DFT results

Formula  Space group  Case  lab value  Functional  Calculated VBM–CBM gap [eV]
MgZnO2  P3m1, no. 156  biaxially strained by -2.25% in the (0001) plane, cell otherwise fixed  Mg0.5Zn0.5O (alloy): band gap 4.5 eV (film, metastable solid solution)  HSE06@PBE  3.72